Crystal; Space group; Case; Theory; Remark; Result
non-crystalline In–Ga–Zn oxide with [In]:[Ga]:[Zn] = 2:1:2; -; "Zn atom (bonded to 4 O; 3.50 Å from the defect) at interstitial H (charge -1; as H on metal; nearest metals In at 1.9 Å, In at 2.0 Å, Zn at 3.1 Å, Zn at 3.3 Å and Zn at 3.5 Å)"; LAK on r2SCAN geometries; "such values missed their lab check; a learned potential made the glass; usually not the lowest form at this charge; includes a lasting rearrangement of the glass"; quadrupole coupling C_Q of ⁶⁷Zn -22.8 MHz
stepped Si(001)-(2×1) with rebonded SB steps, H-terminated except at the reaction site; -; "reaction GeCl2(g) → GeCl2* (addition to dangling bonds; the Ge atom bridges the two sites) at the two atoms of the upper terrace's last dimer (bare Si and bare Si), in-plane supercell area 4.73 nm²"; r2SCAN+rVV10; -; "length of the new Ge-Si bond in the product (shorter of two) 2.39 Å; length of the new Ge-Si bond in the product (longer of two) 2.39 Å"
addition channel of the gas-phase MoO₂F₂ + SiH₄ reaction leading to Mo(SiH₃O)(OH)F₂; -; -; CCSD(T)//ωB97X-D3(BJ); "not checked against measurements; its basis overbinds saddles with such heavy atoms, so the barrier is probably too low"; activation enthalpy at 298 K (from separated reactants, singlet path) 160.6 kJ/mol
amorphous GaZnO_x (Ga/Zn = 1/5); -; "O atom (bonded to 4 Zn; 3.25 Å from the defect) at interstitial H (charge +1; as a hydroxyl; nearest metals Zn at 2.3 Å, Zn at 2.4 Å, Zn at 2.5 Å, Zn at 2.7 Å and Zn at 3.0 Å)"; DFT-r2SCAN; "such values missed their lab check; a learned potential made the glass; the sign means little, as η is near 1"; "quadrupole coupling C_Q of ¹⁷O -1.61 MHz; field-gradient asymmetry η 1"
AlN:Y (layered hexagonal, planarity enforced, 8.33% of all cation sites, alternate (0001) planes doped); -; variable-cell relaxation to zero stress, Al₄₄Y₄N₄₈ supercell; DFT-r2SCAN; the same calculation in HSE06 missed its lab check; calculated band gap (counting any defect levels) 3.18 eV
the first transition state in the aqueous cleavage of the Si-Si bond of SiH(OH)-Si on an edge of a ten-atom cage cut from silicon and capped with H, as on a (100) face (a cluster model of silicon) by HF2⁻; -; "3 further explicit waters, etchant at 1 mol/L, associative path; at this point: Si-F forms and 2 H transfers"; B3LYP-D4/C-PCM; -; "Si-Si distance (bond to the leaving group) 2.345 Å; magnitude of the imaginary frequency 130 cm-1; Si-F distance (forming bond) 2.177 Å; angle between the forming bond and the bond to the leaving group 84 degrees"
macedonite (PbTiO₃); -; interstitial chromium atom; DFT-r2SCAN; "a lower state may be missing; this charge state isn't settled"; local moment on the Cr atom (charge 0, in its PAW sphere) 2.45 μB
3-hexyne adsorbed on diamond(100)-(2×1), with one H on each dimer atom; -; molecular adsorption, coverage 0.99 nm⁻²; ωB97M-V//r2SCAN+rVV10; not checked against measurements; adsorption energy (negative if bound) -0.62 eV
single Ir atom adsorbed on Ru(101̄0); -; -; transition-state theory on PBEsol; the same calculation in r2SCAN+rVV10 missed its lab check on barriers; "rate per path of hopping in the easiest direction (25 °C) 1300 s⁻¹; rate per path of hopping in the easiest direction (100 °C) 120000 s⁻¹; rate per path of hopping in the easiest direction (250 °C) 2.2e+07 s⁻¹; rate per path of hopping in the easiest direction (400 °C) 3.9e+08 s⁻¹"
atomic H on H-precovered Mo(110) (5.3 H/nm²); -; slab cell with a surface area of 1.12 nm²; r2SCAN+rVV10//rev-vdW-DF2; the same calculation in rev-vdW-DF2 missed its lab check on clean surfaces; "formation energy (against H2(g)) -1.00 eV; change in adsorption energy from the clean surface (positive if weaker) -0.18 eV"
LaNi₂In; Pmma; lattice parameters b < a < c; DFT-r2SCAN; -; "lattice constant a 5.267 Å; lattice constant b 4.107 Å; lattice constant c 7.158 Å"
pristine (0001) facet of α-phase Al₂O₃; -; B atom (bonded to 3 F, and to O of the surface) of intact adsorbed BF3, 0.73 nm⁻² coverage; HSE06 ΔSCF on r2SCAN+rVV10 geometries; "its lab check passed, but had no case like this; partly dissociated, with a bond stretched by over 18%"; core-level B 1s binding energy (from the vacuum level of the adsorbate-free surface, calibrated to one measured line) 199.59 eV
CuAu-I ordered InGaAs₂; -; defect pair of a missing indium atom and an interstitial hydrogen atom, ordered phase of the alloy, minimum-energy defect configuration at each q; DFT-r2SCAN; not checked against measurements; "relaxation volume (charge -1, Fermi level at the valence band top) -18.8 Å³; relaxation volume (charge -1, Fermi level at the conduction band bottom) -34.2 Å³; slope of the formation energy with tensile biaxial strain in the (001) plane (charge -1, Fermi level at the valence band top) 180 meV/%; slope of the formation energy with tensile strain under uniaxial stress along [100] of the tetragonal cell (charge -1, Fermi level at the valence band top, minimum over orientations) 59 meV/%; slope of the formation energy with tensile strain under uniaxial stress along [100] of the tetragonal cell (charge -1, Fermi level at the valence band top, maximum over orientations) 118 meV/%"
adsorbed H atom on amorphous InGaZnO₄ (6.9 OH/nm²); -; adsorbate density 0.86 nm^-2; RPBE-D3//r2SCAN+rVV10; "not checked against measurements; a self-trapped state could be lower; the gap nearly closes, so it's sensitive to the cell and method; one small patch, and a learned potential made the glass; the surface is metastable, as it has a lower form; a bond of the surface opens"; "adsorption energy (negative if bound) -2.68 eV; adsorption energy (against half a free H2 molecule) -0.39 eV"
α-cristobalite SiO2(101) with 4.9 single silanols per nm²; -; "band of the umbrella of SiH3 bonded to O (mixed with the O-Si stretch of SiH3 bonded to O; the lower in wavenumber of 2 such; one mode per cell) at the reacting site after the step Hf-O-H* + SiH3(NiPr2) → Hf-O-SiH3* + HNiPr2 (earlier: HfCl4 binds at O-H and loses Cl as HCl, then H2O replaces the grafted group's Cl with OH, releasing HCl (three times)), 1.6 nm² cell"; rev-vdW-DF2; "such values missed their lab check in r2SCAN+rVV10; the product may have lower forms"; harmonic wavenumber 941 cm-1
wurtzite-structure AlN with 8.33% of its cation sites occupied by Lu; -; (0001) film, biaxial strain ε = +2%, one Al₄₄Lu₄N₄₈ quasirandom cell, lowest-lying unconstrained +P to −P path found, 48 f.u.; DFT-PBEsol; not checked against measurements; switching barrier 69.0 meV per formula unit
tungstenite (WS₂); P6₃/mmc; interstitial aluminum atom; DD-RSH-CAM; "a lower state may be missing; this method missed its lab check"; "transition level above valence band (+2/+1) 0.34 eV; transition level below conduction band (+2/+1) 1.28 eV"
Ta₂N; P3̄m1; random distribution of B on the N sublattice, c = 12.1/100 per lattice site, or 36% relative to N sites only, static ions, directional average; PBEsol + Kubo-Greenwood; not checked against measurements; "residual resistivity 29.7 μΩ cm; residual resistivity per defect concentration 2.5 μΩ cm per % of sites"
gas-phase reaction TeH(CF3) → TeH + CF3; -; -; a collision-limit estimate on ωB97M(2)//PBE0-D3(BJ); "not checked against measurements; spin-orbit coupling is treated only roughly"; "log10 of an upper bound on the high-pressure rate constant in s⁻¹ (200 °C) -6.6; log10 of an upper bound on the high-pressure rate constant in s⁻¹ (300 °C) -2.5; log10 of an upper bound on the high-pressure rate constant in s⁻¹ (400 °C) 0.4"
F–H bond cleavage in adsorbed HF on Rh(211), leaving F* and H*; -; -; optB88-vdW//rev-vdW-DF2; the same calculation in rev-vdW-DF2 missed its lab check; "activation barrier from the adsorbed reactant 0.43 eV; energy of the transition state relative to the gas-phase reactant 0.07 eV"
β-Si₃N₄; P6₃/m; defect pair of a missing silicon atom and an interstitial hydrogen atom, ground-state structure at each charge state q; DFT-r2SCAN; not checked against measurements; "lowest principal value of the elastic dipole (positive if it expands the crystal) (charge -3, Fermi level at the valence band top) 2.9 eV; middle principal value of the elastic dipole (positive if it expands the crystal) (charge -3, Fermi level at the valence band top) 9.7 eV; highest principal value of the elastic dipole (positive if it expands the crystal) (charge -3, Fermi level at the valence band top) 12.5 eV"
interstitial vanadium inside the layer in free-standing monolayer 2H-MoSe2; -; -; DFT-HSE06; "a charge is only barely stable; such values missed their lab check"; "transition level above valence band (0/-1) 1.92 eV; transition level below conduction band (0/-1) 0.05 eV; transition level relative to the vacuum level (0/-1) -3.80 eV"
bixbyite In2O3; Ia-3; Ni on In's site, charge 0, spin 1/2, on the In site with 6 O at a mean 2.18 Å, about Ci symmetry, nucleus: In with 6 O at 2.11 to 2.25 Å, 3.79 Å from the atom with the most spin, mean of 2 alike; DFT-HSE06; -; "quadrupole coupling eQVzz/h of ¹¹⁵In -139 MHz; field-gradient asymmetry η 0.54; net spin on the atom (in its Voronoi cell) 0.001 electrons; net s spin on the atom (in its PAW sphere) 0.001 electrons; net d spin on the atom (in its PAW sphere) -0.001 electrons"
zinc-blende InP; F-43m; F on P's site, charge +2, F relaxed off the site, no free-carrier scattering, 1e20 defects/cm³; HSE06 (partly with r2SCAN force constants) + T-matrix and Boltzmann transport; "the same calculation in r2SCAN missed its lab check on dopants that give free carriers; the defect's scattering is probably a little low; rough, as a distortion around the defect is nearly unstable"; "lattice thermal conductivity at 300 K (free paths limited by boundaries to 20 nm) 3.28 W/(m K); lattice thermal conductivity at 300 K (free paths limited by boundaries to 100 nm) 5.72 W/(m K); lattice thermal conductivity at 300 K (free paths limited by boundaries to 1000 nm) 8.60 W/(m K)"
pair of neutral Au and Hg atoms in vacuum; -; lowest-energy electronic solution found; scalar-relativistic r2SCAN; -; "highest occupied orbital energy (1.6 Å apart) -4.09 eV; highest occupied orbital energy (1.8 Å apart) -4.62 eV; highest occupied orbital energy (2 Å apart) -4.93 eV; highest occupied orbital energy (2.2 Å apart) -5.14 eV; highest occupied orbital energy (2.4 Å apart) -5.30 eV; highest occupied orbital energy (2.6 Å apart) -5.42 eV"
gaseous GeH(OMe)3; -; name: trimethoxygermane; ωB97X-D3(BJ); -; "Hirshfeld charge on the Ge atom 0.57 e; Hirshfeld charge on the lone H on the central Ge -0.03 e; Hirshfeld charge on each methoxo ligand -0.18 e"
bare CoSi2(111), ending in a Si-Co-Si trilayer; -; "Cl atom (in Cl3Hf; bonded to Hf, and to Si of the surface; one of 2 alike) of reacted HfCl4 (split into Cl3Hf (on Co and Si) and Cl (on Co and Si)), coverage 0.91 per nm²"; r2SCAN ΔSCF on r2SCAN+rVV10 geometries; "not checked against measurements; other products may be lower"; "core-level Cl 2p3/2 binding-energy shift (relative to Cl bonded to Hf in gaseous HfCl4, after adding the adsorbate-free surface's work function) -2.06 eV; initial-state part of the Cl 2p3/2 shift (relative to Cl bonded to Hf in gaseous HfCl4, after adding the adsorbate-free surface's work function) 0.69 eV; final-state (screening) part of the Cl 2p3/2 shift (relative to Cl bonded to Hf in gaseous HfCl4, after adding the adsorbate-free surface's work function) -2.75 eV"
pair of neutral K and Te atoms in vacuum; -; lowest electronic state found, unrestricted calculation; scalar-relativistic r2SCAN; -; "expectation value of S² (1.2 Å apart) 0.75; expectation value of S² (1.3 Å apart) 0.75; expectation value of S² (1.4 Å apart) 0.75; expectation value of S² (1.5 Å apart) 0.75; expectation value of S² (1.6 Å apart) 0.75; expectation value of S² (1.8 Å apart) 0.75"
gas-phase reaction Ta(NEt)(OEt)3 → Ta(NEt)(OEt)2 + OEt; -; -; ωB97M-V//PBE0-D3(BJ); not checked against measurements; "bond dissociation enthalpy at 298 K 465.5 kJ/mol; Gibbs energy of reaction at 298 K and 1 bar 404 kJ/mol; Gibbs energy of reaction at 500 K and 1 bar 360 kJ/mol; Gibbs energy of reaction at 700 K and 1 bar 316 kJ/mol"
Mo(CH₃C(CH₂)(CH₃)N) adsorbed on Si-terminated Mo₃Si(110); -; -; rev-vdW-DF2; -; "shortest bond from adsorbate Mo to surface Mo 2.49 Å; shortest bond from adsorbate Mo to surface Si 2.51 Å; shortest bond from adsorbate C to surface Si 1.99 Å; shortest bond from adsorbate C to surface Mo 2.57 Å; shortest bond from adsorbate H to surface Mo 2.06 Å; shortest bond from adsorbate N to surface Si 1.82 Å"
bare Cu(111); -; full inhibitor layer of pinacolborane (bound by HBpin → BC6H12O2* + ½ H2), 1.48 nm² cell, 2.7 molecules per nm²; r2SCAN+rVV10; -; "diameter of the widest opening once the most weakly held molecule is removed 4.0 Å; fraction of the surface covered by the molecules' van der Waals spheres 0.96; diameter of the widest opening 1.1 Å; mean height of the molecules' top atoms above the surface 6.0 Å"
bimolecular oxidative-addition reaction between RhCl(PF₃)₂(g) and CH₄(g) producing RhH(CH₃)Cl(PF₃)₂(g); -; -; ωB97M-V//ωB97X-D3(BJ); "this method missed its lab check on activation energies; part of the path wasn't followed, so the barrier may be higher"; activation enthalpy at 298 K (from separated reactants, singlet path) 53.3 kJ/mol